crystal	space group	system	method	surface energy σ [J/m^2]
MgZr<sub>3</sub>Pt<sub>2</sub>PdAl<sub>2</sub>(110) surface	Amm2, no. 38	3.5 Å thick layer	PET-OMAD-S (machine-learned potential)	1.78
HfZrCoNi(110) surface	Amm2, no. 38	6.3 Å thick layer	PET-OMat-S (machine-learned potential)	1.65